Relaxed structures from a DFT study of CpH adsorbed on Rh(100)

They can include metastable forms and reference structures, such as a clean host or a free molecule. Learned potentials proposed many of the starting structures, and made any amorphous part.

A slab (C5H6Rh80), relaxed in rev-vdW-DF2 with the first 48 atoms held:
91
Lattice="10.7803 0 0 0 10.7803 0 0 0 25" pbc="T T F"
Rh 0 0 6
Rh 2.695 0 6
Rh 5.39 0 6
Rh 8.085 0 6
Rh 0 2.695 6
Rh 2.695 2.695 6
Rh 5.39 2.695 6
Rh 8.085 2.695 6
Rh 0 5.39 6
Rh 2.695 5.39 6
Rh 5.39 5.39 6
Rh 8.085 5.39 6
Rh 0 8.085 6
Rh 2.695 8.085 6
Rh 5.39 8.085 6
Rh 8.085 8.085 6
Rh 1.347 1.347 7.906
Rh 4.043 1.347 7.906
Rh 6.738 1.347 7.906
Rh 9.433 1.347 7.906
Rh 1.347 4.043 7.906
Rh 4.043 4.043 7.906
Rh 6.738 4.043 7.906
Rh 9.433 4.043 7.906
Rh 1.347 6.738 7.906
Rh 4.043 6.738 7.906
Rh 6.738 6.738 7.906
Rh 9.433 6.738 7.906
Rh 1.347 9.433 7.906
Rh 4.043 9.433 7.906
Rh 6.738 9.433 7.906
Rh 9.433 9.433 7.906
Rh 0 0 9.811
Rh 2.695 0 9.811
Rh 5.39 0 9.811
Rh 8.085 0 9.811
Rh 0 2.695 9.811
Rh 2.695 2.695 9.811
Rh 5.39 2.695 9.811
Rh 8.085 2.695 9.811
Rh 0 5.39 9.811
Rh 2.695 5.39 9.811
Rh 5.39 5.39 9.811
Rh 8.085 5.39 9.811
Rh 0 8.085 9.811
Rh 2.695 8.085 9.811
Rh 5.39 8.085 9.811
Rh 8.085 8.085 9.811
Rh 1.347 1.346 11.728
Rh 6.738 1.349 11.731
Rh 4.05 1.35 11.733
Rh 9.425 1.351 11.733
Rh 1.347 4.044 11.74
Rh 4.042 4.043 11.739
Rh 6.738 4.044 11.73
Rh 9.433 4.043 11.738
Rh 1.347 6.743 11.735
Rh 4.045 6.734 11.729
Rh 6.738 6.737 11.728
Rh 9.43 6.734 11.729
Rh 4.043 9.432 11.739
Rh 6.738 9.431 11.731
Rh 9.432 9.432 11.739
Rh 1.347 9.441 11.758
Rh 2.715 0.016 13.609
Rh 10.76 0.017 13.609
Rh 0.014 2.672 13.601
Rh 2.681 2.672 13.601
Rh 5.4 2.701 13.553
Rh 8.075 2.701 13.553
Rh 2.697 5.4 13.555
Rh 5.389 5.389 13.556
Rh 8.086 5.389 13.556
Rh 10.778 5.4 13.555
Rh 2.702 8.072 13.555
Rh 5.39 8.083 13.555
Rh 8.085 8.083 13.555
Rh 10.774 8.072 13.555
Rh 5.4 10.776 13.551
Rh 8.075 10.777 13.551
C 0.608 1.993 15.556
C 2.087 1.992 15.556
C 0.157 0.59 15.653
C 2.536 0.588 15.653
H 1.345 9.5 15.925
H 3.521 0.406 16.098
H 9.952 0.409 16.098
H 0.066 2.79 16.088
H 2.63 2.788 16.088
C 1.346 10.571 16.181
H 1.346 10.63 17.296

A slab (C5H6Rh80), relaxed in rev-vdW-DF2 with the first 48 atoms held:
91
Lattice="10.7803 0 0 0 10.7803 0 0 0 25" pbc="T T F"
Rh 0 0 6
Rh 2.695 0 6
Rh 5.39 0 6
Rh 8.085 0 6
Rh 0 2.695 6
Rh 2.695 2.695 6
Rh 5.39 2.695 6
Rh 8.085 2.695 6
Rh 0 5.39 6
Rh 2.695 5.39 6
Rh 5.39 5.39 6
Rh 8.085 5.39 6
Rh 0 8.085 6
Rh 2.695 8.085 6
Rh 5.39 8.085 6
Rh 8.085 8.085 6
Rh 1.347 1.347 7.906
Rh 4.043 1.347 7.906
Rh 6.738 1.347 7.906
Rh 9.433 1.347 7.906
Rh 1.347 4.043 7.906
Rh 4.043 4.043 7.906
Rh 6.738 4.043 7.906
Rh 9.433 4.043 7.906
Rh 1.347 6.738 7.906
Rh 4.043 6.738 7.906
Rh 6.738 6.738 7.906
Rh 9.433 6.738 7.906
Rh 1.347 9.433 7.906
Rh 4.043 9.433 7.906
Rh 6.738 9.433 7.906
Rh 9.433 9.433 7.906
Rh 0 0 9.811
Rh 2.695 0 9.811
Rh 5.39 0 9.811
Rh 8.085 0 9.811
Rh 0 2.695 9.811
Rh 2.695 2.695 9.811
Rh 5.39 2.695 9.811
Rh 8.085 2.695 9.811
Rh 0 5.39 9.811
Rh 2.695 5.39 9.811
Rh 5.39 5.39 9.811
Rh 8.085 5.39 9.811
Rh 0 8.085 9.811
Rh 2.695 8.085 9.811
Rh 5.39 8.085 9.811
Rh 8.085 8.085 9.811
Rh 1.353 1.342 11.731
Rh 4.049 1.342 11.739
Rh 6.739 1.348 11.735
Rh 9.431 1.351 11.726
Rh 1.343 4.044 11.726
Rh 4.042 4.042 11.729
Rh 6.738 4.045 11.73
Rh 9.432 4.043 11.726
Rh 1.347 6.736 11.735
Rh 4.038 6.74 11.746
Rh 6.728 6.748 11.742
Rh 9.431 6.737 11.73
Rh 1.353 9.426 11.739
Rh 4.047 9.428 11.738
Rh 6.735 9.437 11.746
Rh 9.433 9.433 11.729
Rh 10.761 0.003 13.544
Rh 2.692 2.714 13.545
Rh 5.392 5.363 13.546
Rh 8.112 8.083 13.546
Rh 2.663 0.031 13.585
Rh 8.092 0.009 13.552
Rh 0 2.695 13.554
Rh 5.39 2.694 13.553
Rh 8.083 2.698 13.554
Rh 2.686 5.383 13.552
Rh 8.086 5.389 13.554
Rh 10.778 5.392 13.554
Rh 0.001 8.085 13.553
Rh 2.707 8.105 13.632
Rh 5.368 10.769 13.633
Rh 5.417 8.057 13.663
H 2.71 10.746 15.472
C 3.227 8.522 15.646
C 4.94 10.251 15.647
C 4.557 7.907 15.696
C 5.567 8.927 15.696
C 3.462 10.001 15.928
H 4.718 6.885 16.041
H 6.592 8.776 16.038
H 5.421 0.296 16.187
H 2.407 8.031 16.186
H 3.248 10.213 16.998

A slab (C5H6Rh80), relaxed in rev-vdW-DF2 with the first 48 atoms held:
91
Lattice="10.7803 0 0 0 10.7803 0 0 0 25" pbc="T T F"
Rh 0 0 6
Rh 2.695 0 6
Rh 5.39 0 6
Rh 8.085 0 6
Rh 0 2.695 6
Rh 2.695 2.695 6
Rh 5.39 2.695 6
Rh 8.085 2.695 6
Rh 0 5.39 6
Rh 2.695 5.39 6
Rh 5.39 5.39 6
Rh 8.085 5.39 6
Rh 0 8.085 6
Rh 2.695 8.085 6
Rh 5.39 8.085 6
Rh 8.085 8.085 6
Rh 1.347 1.347 7.906
Rh 4.043 1.347 7.906
Rh 6.738 1.347 7.906
Rh 9.433 1.347 7.906
Rh 1.347 4.043 7.906
Rh 4.043 4.043 7.906
Rh 6.738 4.043 7.906
Rh 9.433 4.043 7.906
Rh 1.347 6.738 7.906
Rh 4.043 6.738 7.906
Rh 6.738 6.738 7.906
Rh 9.433 6.738 7.906
Rh 1.347 9.433 7.906
Rh 4.043 9.433 7.906
Rh 6.738 9.433 7.906
Rh 9.433 9.433 7.906
Rh 0 0 9.811
Rh 2.695 0 9.811
Rh 5.39 0 9.811
Rh 8.085 0 9.811
Rh 0 2.695 9.811
Rh 2.695 2.695 9.811
Rh 5.39 2.695 9.811
Rh 8.085 2.695 9.811
Rh 0 5.39 9.811
Rh 2.695 5.39 9.811
Rh 5.39 5.39 9.811
Rh 8.085 5.39 9.811
Rh 0 8.085 9.811
Rh 2.695 8.085 9.811
Rh 5.39 8.085 9.811
Rh 8.085 8.085 9.811
Rh 1.363 1.337 11.744
Rh 4.043 1.345 11.748
Rh 6.722 1.336 11.745
Rh 9.433 1.35 11.726
Rh 1.346 4.044 11.727
Rh 4.043 4.044 11.733
Rh 6.739 4.044 11.727
Rh 9.433 4.045 11.724
Rh 1.352 6.747 11.731
Rh 6.733 6.747 11.731
Rh 9.433 6.735 11.723
Rh 4.042 6.752 11.735
Rh 1.344 9.431 11.733
Rh 6.741 9.431 11.733
Rh 9.433 9.435 11.726
Rh 4.043 9.438 11.758
Rh 8.096 0.001 13.544
Rh 10.769 0.001 13.544
Rh 2.685 2.72 13.548
Rh 5.4 2.72 13.548
Rh 2.694 5.393 13.55
Rh 5.391 5.393 13.55
Rh 8.102 8.082 13.549
Rh 10.763 8.082 13.549
Rh 8.091 2.699 13.551
Rh 10.774 2.699 13.551
Rh -0.001 5.391 13.554
Rh 8.086 5.391 13.554
Rh 5.42 8.05 13.591
Rh 2.664 8.05 13.591
Rh 2.658 0.045 13.674
Rh 5.427 0.043 13.675
C 3.298 9.54 15.412
C 4.777 9.536 15.412
H 2.72 8.635 15.7
H 5.35 8.628 15.699
C 2.845 0.086 15.774
C 5.238 0.079 15.774
H 4.046 1.939 15.921
H 1.867 0.248 16.232
H 6.217 0.234 16.233
C 4.044 0.885 16.259
H 4.043 0.91 17.37

A slab (C5H6Rh80), relaxed in rev-vdW-DF2 with the first 48 atoms held:
91
Lattice="10.7803 0 0 0 10.7803 0 0 0 25" pbc="T T F"
Rh 0 0 6
Rh 2.695 0 6
Rh 5.39 0 6
Rh 8.085 0 6
Rh 0 2.695 6
Rh 2.695 2.695 6
Rh 5.39 2.695 6
Rh 8.085 2.695 6
Rh 0 5.39 6
Rh 2.695 5.39 6
Rh 5.39 5.39 6
Rh 8.085 5.39 6
Rh 0 8.085 6
Rh 2.695 8.085 6
Rh 5.39 8.085 6
Rh 8.085 8.085 6
Rh 1.347 1.347 7.906
Rh 4.043 1.347 7.906
Rh 6.738 1.347 7.906
Rh 9.433 1.347 7.906
Rh 1.347 4.043 7.906
Rh 4.043 4.043 7.906
Rh 6.738 4.043 7.906
Rh 9.433 4.043 7.906
Rh 1.347 6.738 7.906
Rh 4.043 6.738 7.906
Rh 6.738 6.738 7.906
Rh 9.433 6.738 7.906
Rh 1.347 9.433 7.906
Rh 4.043 9.433 7.906
Rh 6.738 9.433 7.906
Rh 9.433 9.433 7.906
Rh 0 0 9.811
Rh 2.695 0 9.811
Rh 5.39 0 9.811
Rh 8.085 0 9.811
Rh 0 2.695 9.811
Rh 2.695 2.695 9.811
Rh 5.39 2.695 9.811
Rh 8.085 2.695 9.811
Rh 0 5.39 9.811
Rh 2.695 5.39 9.811
Rh 5.39 5.39 9.811
Rh 8.085 5.39 9.811
Rh 0 8.085 9.811
Rh 2.695 8.085 9.811
Rh 5.39 8.085 9.811
Rh 8.085 8.085 9.811
Rh 1.345 1.348 11.73
Rh 4.041 1.349 11.735
Rh 6.733 1.345 11.746
Rh 9.422 1.337 11.742
Rh 1.346 4.042 11.726
Rh 4.039 4.041 11.726
Rh 6.737 4.043 11.729
Rh 9.433 4.04 11.73
Rh 1.346 6.734 11.726
Rh 4.048 6.743 11.731
Rh 6.744 6.743 11.739
Rh 9.434 6.737 11.735
Rh 1.348 9.432 11.729
Rh 4.048 9.439 11.739
Rh 6.742 9.437 11.738
Rh 9.43 9.428 11.746
Rh 0.026 0.001 13.546
Rh 8.087 2.721 13.546
Rh 5.387 5.371 13.544
Rh 2.676 8.082 13.544
Rh 2.696 0 13.553
Rh 0.001 2.696 13.554
Rh 2.692 2.693 13.554
Rh 5.381 2.702 13.552
Rh 2.695 5.39 13.554
Rh 8.085 5.391 13.553
Rh 10.778 5.387 13.554
Rh 0.007 8.076 13.552
Rh 5.358 8.053 13.585
Rh 8.063 8.095 13.633
Rh 5.401 10.76 13.632
Rh 8.111 0.026 13.663
H 5.399 8.111 15.472
C 7.63 8.604 15.646
C 5.919 10.335 15.645
C 7.25 0.168 15.694
C 8.259 9.927 15.695
C 6.152 8.855 15.927
H 7.412 1.19 16.042
H 9.284 10.076 16.038
H 5.1 0.046 16.185
H 8.11 7.778 16.185
H 5.939 8.645 16.997
